Q: What does r2SCANh give for tetragonal Sc4SiGeO10 (space group #119)?
A: The computed E_gap is 4.3 eV.

Task: estimate the r²SCAN result for a neutral missing Ir atom (site 1 of 4) in tetragonal Ir9Hf2Sc (space group #123) (pure-element reservoirs, 24-atom supercell).
Answer: formation energy 2.7 eV

Q: What does SOGGA give for neutral Fe on the Ge site in trigonal Fe5Ge (space group #164) (36 atoms per supercell)?
A: The density of states within about 0.4 eV of the Fermi energy is 0.824 states/eV per atom, the electron spin polarization in an energy window around EF is -15.76 %, the total magnetic moment per cell is 70.77 μ_B and the maximum atom-resolved spin moment is 2.473 μ_B.

Task: estimate the HSE result for P substituting for N (site 2 of 2) in hexagonal InZr4N3 (space group #194) (1 in every 18 substituted).
Answer: substitution energy 2.2 eV

Q: What does GGA-PBEsol give for Cr substituting for Fe in a sheet of Ga2Fe2S5 (1 in every 8 substituted) (remark: not the ground state; doubtful: the cells may be in different spin or electronic states, so their differences needn't come from the stated change)?
A: The density of states within about 0.4 eV of the Fermi energy is 0.369 states/eV per atom.

Q: What does r2SCAN+D4 give for a neutral Ba-on-La antisite (site 1 of 2) in BaLa5S8 (space group I-4) (28-atom cell, from the pure elements)?
A: The formation energy is -0.1 eV.

Q: What does HSE give for a thin film exposing the (101) face of TaAs2 (approximately 10 Å thick, with P on the outermost As sites)?
A: The computed E_gap is 0.0 eV.

Q: What does WC give for neutral Ca on the Ru site in tetragonal Ru2CaBGe2 (space group #123) (pure-element reservoirs, 24-atom supercell) (remark: doubtful: it includes the strain energy of another functional's geometry)?
A: The formation energy is 2.4 eV.

Task: estimate the r2SCAN+rVV10 result for the (100) face of tetragonal NbScSi (space group #129) (7.7-Å-thick slab) (remark: doubtful: it includes the strain energy of another functional's geometry).
Answer: specific surface energy 2.2 J/m2

Q: What does HISS give for the (110) surface of Mo3Cr (space group P4/mmm) (4.3 Å film) (remark: doubtful)?
A: The density of states within about 0.2 eV of the Fermi energy is 0.908 states/eV per atom.

Q: What does r²SCAN give for a neutral N interstitial defect in trigonal Al2LaSi2 (space group #164) (pure-element reservoirs, 45-atom supercell)?
A: The formation energy is -0.9 eV.

Q: What does HSE give for tetragonal CuAu6 (space group #123)?
A: The density of states within about 0.4 eV of the Fermi energy is 0.215 states/eV per atom.

Q: What does r²SCAN give for La8Si7Ge (space group Cm)?
A: The average bond length from Ge to its 2 closest atoms is 2.601 angstrom and the average bond length from Si to its 2 closest atoms is 2.527 angstrom.

Task: estimate the r²SCAN result for the (110) face of tetragonal Zr4HfC5 (space group #139) (9.3-Å-thick slab).
Answer: density of states within about 0.2 eV of the Fermi energy 0.138 states/eV per atom

Task: estimate the GGA-PBEsol result for Ag substituting for Cu in cubic CuNi4La (space group #216) (1 in every 4 substituted).
Answer: density of states within about 0.4 eV of the Fermi energy 1.020 states/eV per atom

Q: What does r²SCAN give for a sheet of TaWO4 (space group Cm) (1 layer) (remark: doubtful: it includes the strain energy of another functional's geometry)?
A: The E_form is -2.3 eV atom⁻¹.